Computed values

BaSrRuO$_4$ (I4mm, tetragonal), biaxially strained by +2% in the (001) plane, cell otherwise fixed by DFT-PBEsol → nearest-neighbor distance averaged over all atoms 2.179 Å, shortest Ru–neighbor distance in the first coordination shell 1.985 Å, largest Ru–ligand distance in the first coordination shell 2.094 Å
WTeMo2O12 (I4mm), +3% biaxial strain in the (001) plane, other dimensions held by DFT-PBE → nearest-neighbor distance averaged over all atoms 1.896 Å, shortest Te–neighbor distance in the first coordination shell 1.951 Å, largest Te–ligand distance in the first coordination shell 1.976 Å
SbB$_2$N$_3$ (Fmm2, orthorhombic), same cell size and shape as AlB$_2$N$_3$ by rev-vdW-DF2 → nearest-neighbor distance averaged over all atoms 1.466 Å, ⟨d⟩ from the Sb site to its 3 NNs 1.937 Å
TaNb6C7 (R-3m), +3% uniaxial strain along [11-20], other dimensions held by DFT-PBE → nearest-neighbor distance averaged over all atoms 2.238 Å, shortest Ta–neighbor distance in the first coordination shell 2.231 Å, largest Ta–ligand distance in the first coordination shell 2.263 Å
TiVSiGe (Pmm2, orthorhombic), biaxially strained by +3.6% in the (001) plane, cell otherwise fixed by DFT-PBE → nearest-neighbor distance averaged over all atoms 2.663 Å, shortest Ge–neighbor distance in the first coordination shell 2.653 Å, largest Ge–ligand distance in the first coordination shell 2.891 Å
Ni2GeSi (Pmn21), +2% uniaxial strain along [010], other dimensions held by DFT-PBEsol → nearest-neighbor distance averaged over all atoms 2.309 Å, shortest Ge–neighbor distance in the first coordination shell 2.353 Å, largest Ge–ligand distance in the first coordination shell 2.779 Å
MgInAlO$_4$ (R3m, rhombohedral), biaxially strained by +1.6% in the (0001) plane, cell otherwise fixed by DFT-PBEsol → nearest-neighbor distance averaged over all atoms 1.960 Å, shortest Al–neighbor distance in the first coordination shell 1.862 Å, largest Al–ligand distance in the first coordination shell 1.927 Å
Hf$_3$Nb$_4$ (Fmm2, orthorhombic), -1.5% [010] uniaxial strain, lateral dimensions fixed by DFT-PBE → nearest-neighbor distance averaged over all atoms 2.838 Å, shortest Nb–neighbor distance in the first coordination shell 2.750 Å, largest Nb–ligand distance in the first coordination shell 3.444 Å
Fe$_3$Mn$_6$GeSi$_2$ (P$\bar{3}$m1, trigonal), biaxially strained by -2.25% in the (0001) plane, cell otherwise fixed by DFT-PBEsol → nearest-neighbor distance averaged over all atoms 2.358 Å, shortest Mn–neighbor distance in the first coordination shell 2.354 Å, largest Mn–ligand distance in the first coordination shell 2.790 Å
Co$_2$Cu$_3$Al$_3$ (P$\bar{6}$m2, hexagonal), same cell size and shape as Ir$_2$Cu$_3$Al$_3$ by DFT-PBE → nearest-neighbor distance averaged over all atoms 2.463 Å, ⟨d⟩ from the Co site to its 11 NNs 2.634 Å
SnBi2Te4 (I-4m2), +1% uniaxial strain along [001], other dimensions held by DFT-PBE → nearest-neighbor distance averaged over all atoms 3.157 Å, shortest Bi–neighbor distance in the first coordination shell 3.152 Å, largest Bi–ligand distance in the first coordination shell 3.163 Å
YScGa$_2$O$_6$ (P2$_1$/c, monoclinic), same cell size and shape as YScAl$_2$O$_6$ by DFT-PBEsol → nearest-neighbor distance averaged over all atoms 1.890 Å, ⟨d⟩ from the Ga site to its 4 NNs 1.878 Å
MgSnO$_2$ (P4mm, tetragonal), same cell size and shape as CdSnO$_2$ by PBE+D3(BJ) → nearest-neighbor distance averaged over all atoms 2.080 Å, ⟨d⟩ from the Mg site to its 4 NNs 2.026 Å
Pb$_3$HfTi$_2$O$_9$ (P$\bar{3}$m1, trigonal), biaxially strained by -3% in the (10$\bar{1}$0) plane, cell otherwise fixed by DFT-PBE → nearest-neighbor distance averaged over all atoms 2.098 Å, shortest Hf–neighbor distance in the first coordination shell 2.048 Å, largest Hf–ligand distance in the first coordination shell 2.058 Å
Cd2SSe (P-4m2), +1.2% shear strain between [100] and [001] by DFT-PBEsol → nearest-neighbor distance averaged over all atoms 2.553 Å, shortest S–neighbor distance in the first coordination shell 2.532 Å, largest S–ligand distance in the first coordination shell 2.533 Å
Be$_2$Zn$_3$S$_3$Se$_2$ (R3m, rhombohedral), biaxially strained by -2.25% in the (0001) plane, cell otherwise fixed by DFT-PBEsol → nearest-neighbor distance averaged over all atoms 2.230 Å, shortest S–neighbor distance in the first coordination shell 2.183 Å, largest S–ligand distance in the first coordination shell 2.295 Å